Calculated properties

Task: estimate the HSE result for a Si dangling bond (backed by three N) with P in place of the Si near the interface of SiO2 on Si3N4 (model 2) (2.3 Å into the amorphous Si3N4 from interface 1) (remark: one site in one model; a metastable level; the defect moves or rebonds away from this site; its depth differs with its charge; this method missed its lab check).
Answer: (-1/-2) charge transition level above the a-Si3N4 VBM 2.87 eV